First-principles data

r²SCAN+rVV10 predicts that SnCsI2Br perovskite (space group P4/mmm) (remark: doubtful: it includes the strain energy of another functional's geometry) has a relative energy E_rel (reference: Pmmm structure) of -23.84 meV per atom. SCAN+rVV10 gives Cu2Cs3Cl3IBr (space group I-4m2) a computed band gap of 1.14 eV. r²SCAN+D3(BJ) gives In4S2Se3Te (space group Pm) a median energy of optical transitions of 4.431 eV. DFT (r2SCAN) predicts that Sr2Sc2O5 (space group P4/mmm) has a mean atomic volume of 14.5 Å^3/atom.